Calculated properties

| formula | system | method | remark | enthalpy of mixing from the two-dimensional end members CoBr2 and ZnBr2 of the same structure type [meV/atom] |
|---|---|---|---|---|
| ZnCoBr4 | sheet | WC | doubtful: it includes the strain energy of another functional's geometry | 10.91 |